Computed values

[DD-r2SCAN] beta-Si3N4 [P63/m], Ge on N's site, on the N site with 3 Si neighbours at a mean 1.73 Å, net spin 0 μB at charge +3 and 1 μB at charge +2, in a metastable form at charge +3 (remark: a lower electronic state was found; one charge is never the lowest (negative U); one vibration describes it poorly; such barriers missed their lab check, and real ones can be far lower): E_b,p (classical, CC diagram, q = +2 before capture) = 0.21 eV, ΔE_b for h⁺ capture (Marcus), initial charge state +2 = 0.16 eV
[DD-r2SCAN] 4H-SiC [P63mc, no. 186], V(Si)–V(C) pair, kk configuration on the C and Si sublattices, M = 1 μ_B (q = -1) and 0 μ_B (q = -2), metastable structure at q = -2 (remark: such barriers missed their lab check, and real ones can be far lower): classical electron capture barrier at charge -1 from the configuration coordinate diagram = 0.23 eV, Marcus barrier for electron capture in charge state -1 = 0.24 eV
[HSE06] monoclinic HfO2 [P21/c, no. 14], S(O), 3-coordinate O site, mean O–Hf bond length 2.08 Å, spin-only moments 0 μB (charge 0) and 1 μB (charge -1) (remark: from an extrapolated curve; such barriers missed their lab check, and real ones can be far lower): classical electron capture barrier at charge 0 from the configuration coordinate diagram = 0.11 eV, Marcus barrier for electron capture in charge state 0 = 0.13 eV
[HISS] zinc-blende SiGe [F-43m, no. 216], Re(Si), ordered alloy, total magnetic moment 1 μB for q = 0 and 0 μB for q = -1 (remark: from an extrapolated curve; such barriers missed their lab check, and real ones can be far lower): E_b,p (classical, CC diagram, q = -1 before capture) = 2.37 eV
[r2SCAN] beta-Ga2O3 [C2/m, no. 12], Fe(Ga), 6-coordinate Ga site, mean Ga–O bond length 2.00 Å, spin-only moments 4 μB (charge +1) and 5 μB (charge 0) (remark: the spin is unsure; the host also self-traps holes; from an extrapolated curve; such barriers missed their lab check, and real ones can be far lower): E_b,p (classical, CC diagram, q = 0 before capture) = 0.04 eV, ΔE_b for h⁺ capture (Marcus), initial charge state 0 = 0.05 eV
[DD-r2SCAN] α-quartz SiO2 [P3221], Cr on Si's site, net spin 2 μB at charge 0 and 3 μB at charge -1 (remark: from an extrapolated curve; such barriers missed their lab check, and real ones can be far lower): classical electron capture barrier at charge 0 from the configuration coordinate diagram = 1.41 eV
[HSE06] Si, Co(Si), spin-polarized, total moment 1 μB at charge state 0 and 2 μB at charge state -1 (remark: may be a broken-symmetry spin state; from an extrapolated curve; such barriers missed their lab check, and real ones can be far lower): classical electron capture barrier at charge 0 from the configuration coordinate diagram = 0.49 eV, E_b,p (classical, CC diagram, q = -1 before capture) = 0.43 eV
[HISS] α-Al2O3, P(Al), spin-polarized, total moment 0 μB at charge state +2 and 1 μB at charge state +1 (remark: one charge is never the lowest (negative U); from an extrapolated curve; such barriers missed their lab check, and real ones can be far lower): classical electron capture barrier at charge +2 from the configuration coordinate diagram = 0.01 eV, Marcus barrier for electron capture in charge state +2 = 0.01 eV, ΔE_b for h⁺ capture (Marcus), initial charge state +1 = 0.50 eV
[r2SCAN] InGaZnO4 [P2/m], vacancy of Ga, with its cations ordered, net spin 1 μB at charge 0 and 0 μB at charge -1 (remark: one charge is never the lowest (negative U); the same atoms are lower as another defect; the spin is unsure; the carrier changes its orbital on the way; from an extrapolated curve; such barriers missed their lab check, and real ones can be far lower): E_b,p (classical, CC diagram, q = -1 before capture) = 0.00 eV
[r2SCAN] monoclinic ZrO2, Ge(Zr), spin-polarized, total moment 1 μB at charge state -1 and 0 μB at charge state -2 (remark: one charge is never the lowest (negative U); such barriers missed their lab check, and real ones can be far lower): classical electron capture barrier at charge -1 from the configuration coordinate diagram = 0.04 eV, Marcus barrier for electron capture in charge state -1 = 0.02 eV
[r2SCAN] cubic C [Fd-3m, no. 227], Fe(C), spin-polarized, total moment 1 μB at charge state +1 and 0 μB at charge state 0 (remark: one charge would lose its carrier to a band; such barriers missed their lab check, and real ones can be far lower): E_b,p (classical, CC diagram, q = 0 before capture) = 0.05 eV, ΔE_b for h⁺ capture (Marcus), initial charge state 0 = 0.05 eV
[r2SCAN] bixbyite In2O3, Mo(In), 6-coordinate In site, mean In–O bond length 2.19 Å, spin-only moments 0 μB (charge +3) and 1 μB (charge +2) (remark: from an extrapolated curve; such barriers missed their lab check, and real ones can be far lower): classical electron capture barrier at charge +3 from the configuration coordinate diagram = 0.00 eV, Marcus barrier for electron capture in charge state +3 = 0.00 eV
[DD-r2SCAN] Ga1 N1, V(Ga)–Mn(Ga) pair, spin-polarized, total moment 3 μB at charge state -2 and 4 μB at charge state -3 (remark: such barriers missed their lab check, and real ones can be far lower): classical electron capture barrier at charge -2 from the configuration coordinate diagram = 0.10 eV, Marcus barrier for electron capture in charge state -2 = 0.14 eV, ΔE_b for h⁺ capture (Marcus), initial charge state -3 = 1.29 eV
[DD-r2SCAN] diamond-cubic Ge [Fd-3m], Ag on Ge's site, net spin 1 μB at charge -2 and 0 μB at charge -3 (remark: one charge would lose its carrier to a band; such barriers missed their lab check, and real ones can be far lower): classical electron capture barrier at charge -2 from the configuration coordinate diagram = 0.05 eV, Marcus barrier for electron capture in charge state -2 = 0.05 eV, ΔE_b for h⁺ capture (Marcus), initial charge state -3 = 1.44 eV
[HISS] monoclinic Hf1 O4 Zr1 [Pc, no. 7], W(Hf), spin-polarized, total moment 3 μB at charge state -1 and 2 μB at charge state -2 (remark: one charge is never the lowest (negative U); from an extrapolated curve; such barriers missed their lab check, and real ones can be far lower): classical electron capture barrier at charge -1 from the configuration coordinate diagram = 0.07 eV, Marcus barrier for electron capture in charge state -1 = 0.08 eV
[HSE06] In1 P1, Li(In), spin-polarized, total moment 0 μB at charge state 0 and 1 μB at charge state -1 (remark: the carrier changes its orbital on the way; one vibration describes it poorly; from an extrapolated curve; such barriers missed their lab check, and real ones can be far lower): E_b,p (classical, CC diagram, q = -1 before capture) = 0.63 eV
[HSE06] wurtzite ZnO [P63mc], Pd on Zn's site, net spin 2 μB at charge 0 and 1 μB at charge -1 (remark: such barriers missed their lab check, and real ones can be far lower): classical electron capture barrier at charge 0 from the configuration coordinate diagram = 0.23 eV, E_b,p (classical, CC diagram, q = -1 before capture) = 0.58 eV
[HSE06] Al1 N1, N(Al), net spin moment: 0 μB for charge 0, 1 μB for charge -1, metastable defect configuration for charge 0 (remark: a lower electronic state was found; such barriers missed their lab check, and real ones can be far lower): classical electron capture barrier at charge 0 from the configuration coordinate diagram = 1.48 eV, Marcus barrier for electron capture in charge state 0 = 0.96 eV, E_b,p (classical, CC diagram, q = -1 before capture) = 0.69 eV, ΔE_b for h⁺ capture (Marcus), initial charge state -1 = 0.40 eV